Calculated properties

Hf4N3 [R3m], (11-20) surface, 8.0 Å film
functional: r2SCAN
electronic density of states near the Fermi level (within about 0.2 eV): 0.445 states/eV per atom

LiAg [I4_1/amd], (001) surface plane, 4.5 Å thick film
functional: PBE
remark: doubtful
electronic density of states near the Fermi level (within about 0.2 eV): 0.365 states/eV per atom